According to r2SCAN+DMFT at 600 K, bixbyite-type dititanium trioxide (double counting: following, bands: r2scan, kelvin: 600) has a magnetic-ion PDOS normalized to the total DOS at the poorer DMFT gap edge (0 when the gap is absent or determined by a wide band) of 92 %. At the DFT (r2SCAN) level, Ho2Fe2Ge2N in C2/m shows a ΔE_f of -0.84 eV atom⁻¹. According to r2SCAN+U, the cobalt gallium oxide CoGaO₃ in R-3, No. 148 (no spin) has a volume per atom of 9.1 A^3/atom. According to r2SCAN+rVV10, the bismuth copper aluminum sulfide Bi₂CuAlS₅ in Cmc2₁, No. 36 has a volumetric mass density of 5.53 g/cm3, an E_compound − E_competing phases of 69 meV/atom and an E_coh of 3.76 eV atom⁻¹. At the DFT (r2SCAN) level, the indium carbide In₈C in Pma2, No. 28 shows a volume per atom of 24.7 A^3/atom. At the DFT (r2SCAN) level, the gallium germanide Ga₅Ge₂ in Pnma, No. 62 shows a volume per atom of 24.4 A^3/atom. According to DFT (r2SCAN), LaRuSiO₅ in P2₁2₁2₁, No. 19 has a volumetric mass density of 5.95 g/cm3, an E_compound − E_competing phases of 115 meV/atom and an E_coh of 6.26 eV atom⁻¹. According to DFT (r2SCAN), the calcium manganese nitride CaMn₂N₂ in P-3m1, No. 164 has a volumetric mass density of 4.68 g/cm3, an E_compound − E_competing phases of 63 meV/atom and an E_coh of 4.36 eV atom⁻¹. At the r2SCAN+rVV10 level, PtSiSb₂ in Pbcn, No. 60 shows a volume per atom of 21.8 A^3/atom. At the r2SCAN+rVV10 level, GeSbBr₈ in P-1, No. 2 shows a ΔE_f of -0.58 eV atom⁻¹. At the DFT (r2SCAN) level, LiBH₄ (lithium tetrahydridoborate) in Pnma, No. 62 shows a volumetric mass density of 0.70 g/cm3, an E_compound − E_competing phases of -63 meV/atom and an E_coh of 3.23 eV atom⁻¹. Experiment gives it a density of 0.66 g/cm³ (orthorhombic). At the hybrid DFT (HSE06) level, (NH4)3NaLiAl7SnF30 in P1 shows a calculated energy band gap of 7.17 eV. At the DFT (r2SCAN) level, AgF₃ (silver(III) fluoride) in P6₁22, No. 178 shows a mass of F₂ liberated in step 1 per unit mass of starting material of 3.8 %. According to DFT (r2SCAN), the (10-12) surface of Mn4SiB in P3m1 has a surface energy per unit area of 1.49 J m⁻². At the diffusion Monte Carlo on cohesion (with LDA's fixed nodes, against r2SCAN) level, SiTeI₂ in Pna2₁, No. 33 shows a ΔE_coh (DMC − DFT) of 0.08 eV atom⁻¹. At the hybrid DFT (HSE06) level, LiAlH₄ (lithium alanate) in Pnma, No. 62 shows a calculated smallest direct gap of 4.86 eV. At the DFT (r2SCAN) level, TbFe2Al2B in P4/mmm shows a current spin polarization along the optimal direction of 0.00 %, a max. AM spin splitting of 0.00 eV, a mean altermagnetic band splitting of 0.000 eV and an energy gain of the most stable altermagnetic configuration over the lowest non-altermagnetic one of -104.5 meV per magnetic atom. At the DFT (r2SCAN) level, MoPdAg₂ intermetallic in P4/nmm, No. 129 shows a volume per atom of 16.3 A^3/atom. At the r2SCAN+U level, the sodium bismuth copper fluoride NaBiCu₂F₈ in I422, No. 97 shows a volume per atom of 12.8 A^3/atom. At the r2SCAN+rVV10 level, the manganese scandium selenide Mn₂Sc₂Se₅ in C2/c, No. 15 shows a maximum local moment m_max of 4.27 Bohr magnetons, a J_s of 0.00 T and a magnetic energy difference ΔE = E_other − E_FM (lowest-energy other order) of -93 meV per magnetic atom. According to hybrid DFT (HSE06), AgCuSb₂Te₂S₂ in Cmc2₁, No. 36 has a calculated energy band gap of 1.07 eV. At the DFT (r2SCAN) level, NaCaAs in P-62m shows a ΔE_f of -1.03 eV atom⁻¹. According to DFT (r2SCAN), InB in P2/m has a volume per atom of 17.2 A^3/atom. According to DFT (r2SCAN), the (11-20) surface of Nb2W6Mn in P-3m1 has a surface energy per unit area of 3.02 J m⁻². According to DFT (r2SCAN), the iron rhodium silicide Fe₂Rh₃Si in P-3m1, No. 164 has a ΔE_f of -0.45 eV atom⁻¹. At the r2SCAN+rVV10 level, AgInO(AsO4) in P-1 shows a volumetric mass density of 5.78 g/cm3, an E_compound − E_competing phases of 62 meV/atom and an E_coh of 4.13 eV atom⁻¹. According to r2SCAN+DMFT at 600 K, paramagnetic, the strontium cobalt nitride SrCoN in Pbcm, No. 57 (double counting: following, bands: r2scan, kelvin: 600) has a PM-state E_gap (DMFT) of 0.0 eV, a largest dynamically screened local magnetic moment along a single axis in the paramagnetic phase (DMFT) of 0.35 Bohr magnetons and a maximum DMFT instantaneous local moment √⟨m_z²⟩ of 1.46 Bohr magnetons. According to DFT (r2SCAN), Nd₂Tb₄O₈(O₂) in C2/m, No. 12 has a volume per atom of 14.1 A^3/atom. According to r2SCAN+U, Ti3Tc2O10 in I41md has a volume per atom of 10.7 A^3/atom. According to DFT (r2SCAN), WFeSi2 in P21 has a ΔE_f of -0.21 eV atom⁻¹. At the DFT (r2SCAN) level, Al4O5 in R-3m shows a ΔE_f of -2.76 eV atom⁻¹. According to r2SCAN+U, Cu₆B₁₂O₂₅ in P1, No. 1 has a calculated energy band gap of 1.62 eV.